r²SCAN+rVV10 with HSE06 band edges run on cubic MnO (100) grown on rhombohedral TeO3 (12-32) finished: valence band lineup (MnO measured from TeO3) = 1.54 eV, conduction band lineup (MnO measured from TeO3) = 1.40 eV
r²SCAN+rVV10 with HSE06 band edges run on CuPd(110) on CaCO3(10−14) (calcite structure) finished: electron Schottky barrier = 3.96 eV
HSE06 + spin-orbit coupling run on In0.125Al0.625Ga0.25N–In0.125Al0.4375Ga0.4375N heterointerface, (0001) orientation, at the in-plane lattice constant of GaN (remark: this method failed a lab check: barrier for holes) finished: valence band lineup (In0.125Al0.625Ga0.25N measured from In0.125Al0.4375Ga0.4375N) = -0.020 eV
r²SCAN+rVV10 with dielectric-dependent hybrid r²SCAN band edges run on cubic GaSb (110) grown on tetragonal CuAlTe2 (110), lattice match 4 (remark: this method missed its lab check) finished: valence band lineup (GaSb measured from CuAlTe2) = 0.68 eV, conduction band lineup (GaSb measured from CuAlTe2) = -0.98 eV